Simulation summary

Crystal & Space group & System & Method & Result \\
\hline
GaAl7As4Sb4 & Cm & Cd dopant on an Al site (Cd_{Al}) (site 3 of 7), 14.3% Cd doping & DFT (r2SCAN) & unit-cell parameter a 29.05 angstrom; lattice constant b 4.131 angstrom; c-axis lattice parameter 7.288 angstrom; average bond length at the dopant site (4 nearest neighbors) 2.721 angstrom; change in cell volume per atom 1.675 % \\
orthorhombic SrCuO2(001) surface & - & 5.9 Å thick film & PBE+D3(BJ) & workfunction 3.4 eV \\